{"compound": "disilicon dinitride oxide", "space_group": "Cmc21", "system": "(010) plane strained biaxially by -3%", "method": "DFT-HSE06", "calculated direct gap E_g,dir [eV]": 7.107}